Within r²SCAN ΔSCF on r²SCAN+rVV10 geometries, a C atom (in a molecule with no bond to the surface; bonded to 2 H, C and Si) of intact adsorbed Si(nPr)(OMe)3 on amorphous SiO2 surface at a coverage of 4.1 Si-CH3 groups per nm² (surface coverage 0.69 nm⁻²) (remark: its lab check passed, but had no case like this; one small patch, and a learned potential made the glass) is found to have a BE(C 1s) relative to E_vac of the surface prior to adsorption (single-line experimental calibration) of 289.04 eV.